First-principles data

N2O adsorbed on Ru(0001) precovered with 9.8 CO per nm², 1.02 nm² cell; rev-vdW-DF2 (remark: this method missed its lab check on clean surfaces; an adsorbed state may be short-lived); change in adsorption energy from the clean surface (positive if weaker): 0.43 eV
a single Na adatom on Au(111); transition-state theory on r²SCAN+rVV10 (remark: this method missed its lab check on barriers; only a scale, as the barrier is under 3 kT); rate per path of hopping in the easiest direction (25 °C): 5.9e+11 s⁻¹; rate per path of hopping in the easiest direction (100 °C): 7.1e+11 s⁻¹; rate per path of hopping in the easiest direction (250 °C): 8.7e+11 s⁻¹; rate per path of hopping in the easiest direction (400 °C): 9.7e+11 s⁻¹
clean (10-10) surface of GaN, C atom (bonded to 3 H and C; one of 2 alike) of intact adsorbed iPrOH, adsorbed at an areal density of 1.01/nm²; PBEsol ΔSCF on r²SCAN+rVV10 geometries (remark: not checked against measurements; at best metastable, as a reacted form is lower); core-level C 1s binding-energy shift (relative to C bonded to 3 H and C in gaseous iPrOH, a mean over 2 such atoms): -0.71 eV
transition state of the gas-phase reaction Ru(C2H5)Cp(CO)2 + Si(OH)2(OSiH3)2 → Ru(OSi(OH)(OSiH3)2)Cp(CO)2 + C2H6, singlet path, step 1 of 2; second reactant: a molecular model of a geminal silanol; surface modeled: silica; ωB97X-D3(BJ); H-C distance (bond that the reaction forms): 1.27 Å; H-C Mayer bond order (bond that the reaction forms): 0.50
HF2⁻-mediated Sn–O bond cleavage in the SnF3-OSi(OH)3 cluster model of tin silicate in aqueous solution, 3 additional explicit water molecules, 1 M etchant, pathway in which the metal first binds the incoming group; PBE0-D3(BJ)/SMD//B3LYP-D4 (remark: this method missed its lab check; the change with temperature is unreliable; the metal has fewer neighbors than in many solids, so may react far more easily than its film; the metal may hold too few waters; ωB97M-V's barriers on metals are below measured ones; forms with a further bridge, which can be much lower, were left out); log10 of the Eyring rate per bond in s⁻¹ (80 °C, 1 mol/L of etchant): 3.8
a-InGaZnO (In:Ga:Zn = 4:1:1), In atom (bonded to 5 O; 3.93 Å from the defect) at an O vacancy (charge +2; the missing O was bonded to 4 In; nearest metals In at 2.0 Å, In at 2.6 Å, In at 2.6 Å, In at 2.7 Å and In at 3.6 Å); r²SCAN (remark: such values missed their lab check, which had only other elements; a learned potential made the glass; includes a lasting rearrangement of the glass); quadrupole coupling C_Q of ¹¹⁵In: 340 MHz; field-gradient asymmetry η: 0.69
HfO2 (space group Pca2_1), La_Hf-Zr_Hf complex, charge 0, spin 1/2, about C1 symmetry, nucleus: O with 1 O at 2.08 Å, 2 Hf at 2.09 to 2.10 Å and 1 La at 2.32 Å, with the most spin; HSE (remark: a lower, rearranged state exists; the electron may be partly the host's own); principal ¹⁷O hyperfine value (smallest in size): 28.5 MHz; principal ¹⁷O hyperfine value (middle in size): 29.6 MHz; principal ¹⁷O hyperfine value (largest in size): -233 MHz; core-polarization part of the isotropic ¹⁷O hyperfine coupling: 74.8 MHz
single interstitial Nb atom in a-TiSi, relaxation started from the biggest holes in the network, averaged over sites; PBEsol on r²SCAN geometries (remark: not checked against measurements; a learned potential made the glass); solution energy (against bulk Nb): 0.04 eV
Ni2Si (space group Pnma), Zn_Ni, most favorable crystallographically distinct site, rich conditions limited only by the pure elements or spontaneous vacancies, no other intermetallics or compounds included; r²SCAN (remark: not checked against measurements); solution energy (Ni-rich, Zn from bulk Zn): 1.20 eV; solution energy (Si-rich, Zn from bulk Zn): 0.41 eV
gas-phase reaction GaH2(SiH3) → GaH + SiH4; transition-state theory on ωB97M(2)//PBE0-D3(BJ) (remark: not checked against measurements); log10 of the high-pressure rate constant in s⁻¹ (300 °C): -2.0; log10 of the high-pressure rate constant in s⁻¹ (400 °C): 0.2
Ir(acac)(CO)2(a) → Ir(CH3C(O)CC(CH3)O)(CO)2(a) + H(a) over Ir(211) with 7.7 nm⁻² of preadsorbed O, 1.82 nm² cell, acac: acetylacetonate; RPBE//rev-vdW-DF2 (remark: an adsorbed state may be short-lived; it may split as it lands; the reactant is unbound in this method, so this means little); activation barrier from the adsorbed reactant: 1.00 eV
GaSb (space group F-43m), recoiling Sb atom, primary knock-on atom with 4 bonds to Ga, directed along [0.32 -0.48 1], 26° from head-on with a bonded neighbor, aimed 1.2 Å wide of the Ga atom 2.4 Å ahead, 144-atom system at 0 K; r²SCAN molecular dynamics (remark: not checked against measurements); energy stored in the relaxed damage (after a recoil of 11.9 eV): 4.07 eV
the gas-phase protolysis Mo(N(CH3)2)4 + CH3CH(CH3)OH → Mo(CH3CH(CH3)O)(N(CH3)2)3 + HN(CH3)2; PW6B95-D3(BJ)//ωB97X-D3(BJ) (remark: the same calculation in ωB97M-V missed its lab check on transition metals' reaction enthalpies); reaction enthalpy at 298 K: -25.4 kJ/mol
cubic Y2O3 (space group Ia-3), Al on Y's site next to interstitial O, charge +1, spin 1/2, on the Y site with 6 O at a mean 2.28 Å, about C1 symmetry, nucleus: O with 1 O at 1.44 Å, 1 Al at 1.92 Å and 2 Y at 2.51 to 2.67 Å, part of the defect, 2.52 Å from the atom with the most spin; HSE (remark: this charge is never the stable one); principal ¹⁷O hyperfine value (smallest in size): -1.46 MHz; principal ¹⁷O hyperfine value (middle in size): -2.18 MHz; principal ¹⁷O hyperfine value (largest in size): -67.8 MHz; core-polarization part of the isotropic ¹⁷O hyperfine coupling: 18.9 MHz
clean (110) surface of tungsten, I atom (bonded to Si, and to W of the surface; one of 2 alike) of intact adsorbed SiH2I2, adsorbed at an areal density of 0.88/nm²; r²SCAN+rVV10 (remark: at best metastable, as a reacted form is lower); bond length I-Si: 2.62 Å; bond length I-W (to the surface): 2.98 Å; height above the adsorbate-free surface's top heavy atom: 3.1 Å
clean anatase TiO2(101) surface, surface O atom (bonded to 2 Ti, and to Zr of the adsorbate; level with the adsorbate-free surface's top heavy atom; one of 2 alike) beside intact adsorbed ZrCl4, adsorbed at an areal density of 0.86/nm²; r²SCAN+rVV10; shortest bond length O-Ti: 1.92 Å; longest bond length O-Ti: 2.01 Å; bond length O-Zr (to the adsorbate): 2.09 Å
InAl3As4 (space group P-43m), Cu_In, ordered phase of the alloy; DD-RSH-CAM; distance from the Cu atom to its nearest neighbour, As (charge 0): 2.43 Å; displacement of the Cu atom from the lattice site (charge 0): 0.16 Å; distance from the Cu atom to its nearest neighbour, As (charge -1): 2.46 Å; displacement of the Cu atom from the lattice site (charge -1): 0.01 Å; distance from the Cu atom to its nearest neighbour, As (charge -2): 2.42 Å; displacement of the Cu atom from the lattice site (charge -2): 0.00 Å
Ni at the symmetric Σ17 [001] tilt grain boundary with (530) boundary plane in bcc Mo, areal solute density 1/0.87 nm⁻²; r²SCAN (remark: only its sign was checked against measurements); Rice-Wang change in the work of separation per solute atom (negative if embrittling) (solute at its most stable site on either fracture surface): -0.24 eV; change in the work of separation per area (solute at its most stable site on either fracture surface): -0.04 J/m²
NiAl3 (space group Pnma), Fe3C-type structure (c < a < b), (010)[001] shear, other stress components relaxed; r²SCAN; distance between the Al-Al neighbours that the load stretches most (at 15.8% shear strain): 3.270 Å; distance between the Al-Al neighbours that the load stretches most (at 17.5% shear strain): 3.346 Å; distance between the Al-Al neighbours that the load stretches most (at 21% shear strain): 3.534 Å
a-InGaZnO (In:Ga:Zn = 1:3:6), Zn atom (neighbours O at 1.92, 2.00 and 2.45 Å; H at 1.61 Å; nearest metal Zn at 2.75 Å; 1.61 Å from the defect) at an O vacancy with one H 2.5 Å away (charge -1; as H on metal; the missing O was bonded to 1 Ga and 2 Zn; the metals nearest to the vacant site are Zn at 1.3 Å, Ga at 1.7 Å, Ga at 2.8 Å, Zn at 2.9 Å and Zn at 3.4 Å); r²SCAN (remark: not checked against measurements; a learned potential made the glass; metals trap two of the electrons, and in HSE06 such forms are almost never as stable as charge +1; without the cell's charged background, about 0.2 eV higher per unit of positive charge; with the core hole its sign may differ); initial-state Zn 1s binding-energy shift (relative to its element's mean in the defect-free film): 0.73 eV; initial-state Zn 1s binding-energy shift (relative to the same atom without the defect): 0.45 eV
AuAl2 (space group Fm-3m), cadmium diffusion by exchange with a vacancy, substitutional on the Al site, paired with V_Al; r²SCAN (remark: not checked against measurements); solute-vacancy binding energy (positive if they attract): 0.11 eV
BCl3 adsorbed on the bare (111) surface of Ge in a (2×2) adatom plus rest-atom reconstruction, associative (non-dissociative) adsorption at 0.60 nm⁻²; r²SCAN+rVV10 (remark: at best metastable, as a reacted form is lower in r2SCAN+rVV10); net Bader charge on the adsorbate: -0.64 e; vacuum level shift on adsorption: 0.71 eV
AlAs (space group F-43m), As on Al's site at the Al core of the perfect 60° dislocation, Burgers vector 1/2⟨110⟩, line along ⟨110⟩, glide plane (111), core structure: glide set, with a 5/7 ring and a single period, one defect per 16.1 Å of line; r²SCAN (remark: this method missed its lab check in Si); binding energy to the dislocation (positive if they attract, Fermi level 0.4 eV above the valence band): 2.53 eV; binding energy to the dislocation (positive if they attract, Fermi level 1.21 eV above the valence band): 3.21 eV
the aqueous cleavage of the Si-H bond of SiH3-H by water (helped by H3PO4), 3 further explicit waters, etchant at 1 mol/L, direct path with no adduct; r²SCAN-D4/SMD//B3LYP-D4 (remark: this method missed its lab check; the change with temperature is unreliable); log10 of the Eyring rate per bond in s⁻¹ (80 °C, 1 mol/L of etchant): -4.6; log10 of the Eyring rate per bond in s⁻¹ (160 °C, 1 mol/L of etchant): -2.8
clean rutile SnO2(110) surface, etch step PF3(g) → F (on 1 Sn) + PF2 (on 1 O and 1 Sn) (PF3 breaking its P-F bond), 1.29 nm² supercell; HSE06-D3(BJ)//r²SCAN+rVV10 (remark: sensitive to the slab's thickness); calculated gap of the thin slab with its surface states (before the step): 2.37 eV; highest occupied level of the slab (before the step, relative to vacuum): -8.66 eV; lowest unoccupied level of the slab (before the step, relative to vacuum): -6.29 eV; calculated gap of the thin slab with its surface states (at the transition state): 1.94 eV; calculated gap of the thin slab with its surface states (with the products adsorbed): 2.42 eV
CdTe, V_Te-H_i complex, minimum-energy configuration at every charge state; DD-r²SCAN (remark: not checked against measurements); lowest principal value of the elastic dipole (positive if it expands the crystal) (charge +1, Fermi level at the valence band top): -4.4 eV; middle principal value of the elastic dipole (positive if it expands the crystal) (charge +1, Fermi level at the valence band top): 1.5 eV; highest principal value of the elastic dipole (positive if it expands the crystal) (charge +1, Fermi level at the valence band top): 2.0 eV
reaction Sc(N(CH3)2)3* → Sc(CH3NCH2)(N(CH3)2)2* + H* on Sc/Si-terminated ScSi(010) (axes c < a < b); harmonic transition-state theory on rev-vdW-DF2 (remark: this method missed its lab check on barriers; the barrier may be too low, as DFT didn't follow the whole path); log10 of the forward rate constant in s⁻¹ (200 °C): 5.7; log10 of the forward rate constant in s⁻¹ (300 °C): 6.9; log10 of the forward rate constant in s⁻¹ (400 °C): 7.7; log10 of the backward rate constant in s⁻¹ (300 °C, per site at unit coverages): 1.0; log10 of the reaction probability per collision from the gas (300 °C): 0.0
SiH2Cl adsorbate on the Si-terminated (011) surface of IrSi (axis setting b < a < c) precovered with 8.9 Cl atoms per nm², 1.57 nm² surface supercell; rev-vdW-DF2 (remark: the layer rearranges into a higher form than its reference, and a lower one may exist); net Bader charge on the adsorbate: 0.39 e; work function change on adsorption: -0.25 eV; highest harmonic wavenumber of the adsorbate: 2243 cm-1
perovskite SrTiO3 with 2 Sr replaced by Ba and 2 Ti by Hf in a supercell of 8 formula units, monoclinic Cc, single special quasirandom structure at zero stress, pseudocubic axes a ≤ b ≤ c; PBEsol on r²SCAN+rVV10 geometries (remark: not checked against measurements); mean Born effective charge of Ti along a: 6.41 e; mean Born effective charge of Ti along b: 6.41 e; mean Born effective charge of Ti along c: 5.98 e; mean Born effective charge of Hf along a: 6.54 e; mean Born effective charge of Hf along b: 6.54 e; mean Born effective charge of Hf along c: 5.83 e
bare α-Al2O3(0001), surface O atom (bonded to 3 Al, and to Si of the adsorbate; 0.1 Å above the adsorbate-free surface's top heavy atom) beside intact adsorbed SiF2, coverage 0.73 per nm²; r²SCAN+rVV10 (remark: partly dissociated, with a bond stretched by over 18%; at best metastable, as a reacted form is lower); shortest bond length O-Al: 1.81 Å; longest bond length O-Al: 2.22 Å; bond length O-Si (to the adsorbate): 1.77 Å
Co replacing Sc at the coincidence heterointerface of Al3Sc(111) and the Ta-terminated (0001) face of WC-prototype TaN, solute on an Sc site 1.4 Å from the interface, one per 0.87 nm², 1:4 cell match, 0° rotation, TaN strain -1.6% and -1.6%; r²SCAN (remark: not checked against measurements; an idealized interface, with no sites tried inside the TaN); segregation energy from a substitutional site in bulk Al3Sc (negative if bound): -0.68 eV
AlH(hfac) adsorbed on Al/Cu-terminated η2-CuAl(001) (axes b < c < a), hfac: hexafluoroacetylacetonate; rev-vdW-DF2 (remark: some starts fell apart, so it may be short-lived); longest O-C bond length within the adsorbate: 1.46 Å; longest C-C bond length within the adsorbate: 1.52 Å; longest C-F bond length within the adsorbate: 1.39 Å